First-principles data

OH-terminated amorphous HfO<sub>2</sub> (6.7 OH nm⁻²), reaction [C6H5N]H* + HfCp(NMe2)3 → [C6H5N]Hf(C5H5)(NMe2)2* + HNMe2 (HfCp(NMe2)3 = (cyclopentadienyl)tris(dimethylamido)hafnium) at a full inhibitor layer of aniline (bound by aniline + OH* → C6H6N* + H2O; 4.2 per nm²), less one molecule per cell,, 1.19 nm² periodic slab, gas held at 10 Pa by transition-state theory on HSE06-D3(BJ)//r2SCAN+rVV10 (remark: not checked against measurements; an unconfirmed saddle; one patch of a glass that a learned potential made; the separated products may be too high; with estimated vibrations) => log10 of the net rate per site in s⁻¹ at 150 °C, ignoring competing reactions -18.5, log10 of the net rate per site in s⁻¹ at 250 °C, ignoring competing reactions -16.4, log10 of the net rate per site in s⁻¹ at 350 °C, ignoring competing reactions -14.9
bare TiN(100) surface, reaction [C6H4N3]* + Ru(EtCp)2 → EtCp* + [C6H4N3]Ru(EtCp)* (Ru(EtCp)2 = bis(ethylcyclopentadienyl)ruthenium) at a full inhibitor layer of benzotriazole (bound by benzotriazole → C6H4N3* + ½ H2; 5.0 per nm²), 1.78 nm² periodic slab, gas held at 10 Pa by transition-state theory on r2SCAN+rVV10 (remark: not checked against measurements; a surface atom is drawn up, over an unknown barrier; from a constrained structure, not a true saddle; its electronic state is in doubt; the final products' energy is unknown; with estimated vibrations) => log10 of the net rate per site in s⁻¹ at 150 °C, ignoring competing reactions -144.8, log10 of the net rate per site in s⁻¹ at 250 °C, ignoring competing reactions -117.3, log10 of the net rate per site in s⁻¹ at 350 °C, ignoring competing reactions -98.6
OH-terminated amorphous TiO<sub>2</sub> (4.1 OH nm⁻²), reaction [C4H9S]* + MoO2Cl2 → Cl* + [C4H9S]MoO2Cl at a full inhibitor layer of butanethiol (bound by BuSH + OH* → C4H9S* + H2O; 2.7 per nm²), 1.46 nm² periodic slab, gas held at 10 Pa by transition-state theory on HSE06-D3(BJ)//r2SCAN+rVV10 (remark: not checked against measurements; in the adsorbed product the ligand only bridges to the surface; no saddle was found; one patch of a glass that a learned potential made; the products lie above the transition state; with estimated vibrations) => log10 of the net rate per site in s⁻¹ at 250 °C, ignoring competing reactions 3.2, log10 of the net rate per site in s⁻¹ at 400 °C, ignoring competing reactions 3.9, log10 of the net rate per site in s⁻¹ at 550 °C, ignoring competing reactions 4.0
amorphous Si3N4 with 4.3 NH2 and 4.3 NH per nm², reaction N-H* + Ru(EtCp)2 → N-Ru(EtCp)* + EtCpH (Ru(EtCp)2 = bis(ethylcyclopentadienyl)ruthenium) at a full inhibitor layer of dichlorodimethylsilane (bound by SiMe2Cl2 + H* → SiC2H6Cl* + HCl; 2.6 per nm²), 1.16 nm² cell, gas at 10 Pa by transition-state theory on HSE06-D3(BJ)//r2SCAN+rVV10 (remark: not checked against measurements; a higher saddle may lie on the way; an unconfirmed saddle; its edge-sharing tetrahedra may be unusually reactive; one patch of a glass that a learned potential made; the separated products may be too high; the slab has a lower form; with estimated vibrations) => log10 of the net rate per site in s⁻¹ at 150 °C, ignoring competing reactions -42.8, log10 of the net rate per site in s⁻¹ at 250 °C, ignoring competing reactions -34.9, log10 of the net rate per site in s⁻¹ at 350 °C, ignoring competing reactions -29.5
Si(100)-(2×1):H with one H per dimer atom, reaction B2H6 → B2H5* + H* (opening one of the surface's Si-Si bonds), 1.18 nm² periodic slab, gas held at 10 Pa by transition-state theory on rev-vdW-DF2//r2SCAN+rVV10 (remark: this method missed its lab check on sticking probabilities; a lower path may exist; with estimated vibrations) => log10 of the net rate per site in s⁻¹ at 150 °C, ignoring competing reactions -28.6, log10 of the net rate per site in s⁻¹ at 250 °C, ignoring competing reactions -22.6, log10 of the net rate per site in s⁻¹ at 350 °C, ignoring competing reactions -18.6, log10 of the net rate per site in s⁻¹ at 450 °C, ignoring competing reactions -15.7
Si0.5Ge0.5(100)-(2×1), with one H on each dimer atom, reaction SiH4 → SiH3* + H* (opening one of the surface's Si-Ge bonds), 1.22 nm² cell, gas at 10 Pa by transition-state theory on r2SCAN+rVV10 (remark: this method missed its lab check on sticking probabilities; one random arrangement of the alloy; with estimated vibrations) => log10 of the net rate per site in s⁻¹ at 150 °C, ignoring competing reactions -20.4, log10 of the net rate per site in s⁻¹ at 250 °C, ignoring competing reactions -16.0, log10 of the net rate per site in s⁻¹ at 350 °C, ignoring competing reactions -12.9, log10 of the net rate per site in s⁻¹ at 450 °C, ignoring competing reactions -10.7
Cu<sub>2</sub>O(100) with 5.6×10¹⁴ cm⁻² bridging OH (copper native oxide model), reaction O-H* + Ru(EtCp)(NC4H4) → O-Ru(NC4H4)* + EtCpH (Ru(EtCp)(NC4H4) = (ethylcyclopentadienyl)(pyrrolyl)ruthenium), 1.43 nm² periodic slab, gas held at 10 Pa by transition-state theory on r2SCAN+rVV10 (remark: this method missed its lab check on sticking probabilities; a lower path may exist; with estimated vibrations) => log10 of the net rate per site in s⁻¹ at 150 °C, ignoring competing reactions -12.0, log10 of the net rate per site in s⁻¹ at 250 °C, ignoring competing reactions -9.9, log10 of the net rate per site in s⁻¹ at 350 °C, ignoring competing reactions -8.5, log10 of the net rate per site in s⁻¹ at 450 °C, ignoring competing reactions -7.5
bare Ru(0001), reaction Ta(NMe2)5 → Ta(NMe2)4* + NMe2* (Ta(NMe2)5 = pentakis(dimethylamido)tantalum) at a full inhibitor layer of bis(dimethylamino)dimethylsilane (bound by SiMe2(NMe2)2 → SiC6H17N2* + ½ H2; 1.9 per nm²), 1.57 nm² cell, gas at 10 Pa by transition-state theory on optB88-vdW//r2SCAN+rVV10 (remark: not checked against measurements; a product has no bond to the surface, and might desorb; an unconfirmed saddle; the inhibitors move aside, over an unknown barrier; the product can fall back, so it assumes a further step that takes 1 s; with estimated vibrations) => log10 of the net rate per site in s⁻¹ at 150 °C, ignoring competing reactions -26.7, log10 of the net rate per site in s⁻¹ at 250 °C, ignoring competing reactions -25.0, log10 of the net rate per site in s⁻¹ at 350 °C, ignoring competing reactions -24.0